{"compound": "Li3N", "space_group": "Pm-3m", "system": "+1.5% uniaxial strain along [001]", "expt.": "unstrained Li3N (P6/mmm): band gap 2.2 eV (300 K)", "method": "GGA-PBEsol", "theoretical bandgap energy [eV]": 0.79}
{"compound": "rhombohedral Cd2SrTeO6", "space_group": "R-3", "method": "QSGW", "theoretical bandgap energy [eV]": 4.52}
{"compound": "rhombohedral TiMnF6", "space_group": "R-3", "method": "BLYP", "theoretical bandgap energy [eV]": 1.39}
{"compound": "LiMgGaO3", "space_group": "Imm2", "method": "HSE", "theoretical bandgap energy [eV]": 5.28}
{"compound": "monoclinic Sn2Zn2Se3Te", "space_group": "Cm", "method": "evGW@r2SCAN", "theoretical bandgap energy [eV]": 0.67}
{"compound": "InGa3PAs3", "space_group": "R3m", "system": "+2% uniaxial strain along [1-100]", "method": "r2SCANh", "theoretical bandgap energy [eV]": 0.87}
{"compound": "hexagonal PdB3", "space_group": "P-6m2", "method": "HSE", "theoretical bandgap energy [eV]": 0.00}
{"compound": "trigonal SnMg3S2Te2", "space_group": "P3m1", "system": "pressurized to 6 GPa", "method": "HSE", "theoretical bandgap energy [eV]": 1.00}
{"compound": "BiSbSTe2", "space_group": "Cm", "system": "+2% uniaxial strain along [010], other dimensions held", "method": "RS-DDH", "theoretical bandgap energy [eV]": 0.58}
{"compound": "monoclinic Zr2HfN", "space_group": "C2", "system": "+1% axial strain in the [100] direction", "method": "r2SCAN+SOC", "theoretical bandgap energy [eV]": 0.00}
{"compound": "orthorhombic Bi2CdSr2", "space_group": "Cmc2_1", "system": "cell parameters taken from Sr2CdSb2", "method": "GGA-PBEsol", "remark": "doubtful: the gap is so narrow that the bands may be crossed or inverted", "theoretical bandgap energy [eV]": 0.11}
{"compound": "PdAl", "space_group": "P213", "method": "HSEsol", "theoretical bandgap energy [eV]": 0.00}
{"compound": "orthorhombic CuRhTi4", "space_group": "Cmmm", "method": "HSE03+SOC", "theoretical bandgap energy [eV]": 0.00}
{"compound": "trigonal InSBr", "space_group": "P3m1", "method": "DFT-LDA", "theoretical bandgap energy [eV]": 1.94}
{"compound": "monoclinic AlGaB2P4", "space_group": "Pm", "system": "(100)-plane biaxial strain: -2.4%, cell clamped out of plane", "method": "r²SCAN", "theoretical bandgap energy [eV]": 0.54}
{"compound": "trigonal TiV2SiC4", "space_group": "P3m1", "system": "uniaxial [0001] strain of +2.25%, laterally clamped", "method": "DFT-LDA", "theoretical bandgap energy [eV]": 0.00}
{"compound": "LiCu3O2", "space_group": "P2", "method": "HSE12", "theoretical bandgap energy [eV]": 2.99}
{"compound": "tetragonal GaCuMg2Se4", "space_group": "I-42m", "system": "uniaxial [110] strain of +2.4%, laterally clamped", "method": "r²SCAN", "theoretical bandgap energy [eV]": 1.32}
{"compound": "rhombohedral ordered CdS0.25Se0.75", "space_group": "R3m", "method": "HSE", "theoretical bandgap energy [eV]": 1.53}
{"compound": "monoclinic Pt4HfS10", "space_group": "C2/m", "system": "cell parameters taken from HfSn4S10", "method": "r2SCAN+rVV10", "theoretical bandgap energy [eV]": 1.21}
{"compound": "monoclinic Na2RbSbSeS3", "space_group": "Cm", "method": "GW (G0W0 from r2SCAN)", "theoretical bandgap energy [eV]": 4.04}
{"compound": "monoclinic Bi2HgInSb2", "space_group": "Pm", "method": "HSE12", "theoretical bandgap energy [eV]": 0.00}
{"compound": "K3NaZn2Se4", "space_group": "Cm", "method": "RS-DDH", "theoretical bandgap energy [eV]": 3.64}
{"compound": "tetragonal Al5Ru", "space_group": "I4/mcm", "method": "GGA-PBEsol", "theoretical bandgap energy [eV]": 0.00}